At the r2SCAN with half a core hole level, an O atom (of a hydroxyl; neighbours In at 2.02 Å (which has 4 O), In at 2.12 Å (5 O); H at 0.996 Å; 1.0 Å from the defect) at interstitial H (charge +1; as a hydroxyl; nearest metals Zn at 2.4 Å, In at 2.5 Å, In at 2.7 Å, In at 2.7 Å and Zn at 3.6 Å) in reduced-density amorphous InGaZnO4 (ρ = 5.24 g cm⁻³) (1 eV broadening, energy scale calibrated to ZnO's measured peak) (remark: such values missed their lab check; a learned potential made the glass) shows an O K-edge absorption onset at a cross section of 0.25 Mb of 532.63 eV, a center of gravity of the O K-edge absorption from 528 to 548 eV of 540.25 eV, an E_peak (O K-edge XAS, peak 1 of 3) of 534.0 eV, an O K-edge NEXAFS peak energy (2nd peak out of 3) of 539.6 eV and an energy of the 3rd of 3 peaks in the O K-edge XAS spectrum of 541.4 eV.